Simulation summary

When a Zn-on-Ba substitution (ZnBa) in rhombohedral barium metatitanate is calculated with DD-RSH-CAM (remark: this charge state isn't settled), the d_min(Zn–O), q = +4 is 1.97 Å, the magnitude of the Zn displacement from its lattice site for defect charge +4 is 0.96 Å, the d_min(Zn–O), q = +3 is 2.05 Å, the magnitude of the Zn displacement from its lattice site for defect charge +3 is 1.10 Å, the d_min(Zn–O), q = +2 is 2.02 Å and the magnitude of the Zn displacement from its lattice site for defect charge +2 is 0.90 Å.